DFT results

[r²SCAN+rVV10] orthorhombic Ca5Al2Sb6 (space group Pbam, no. 55), at a temperature of 300 K: Λ_median of heat-carrying phonons = 24 nm, median vg (heat carriers) = 2.1 km/s, τ_median of heat-conducting phonons = 11 ps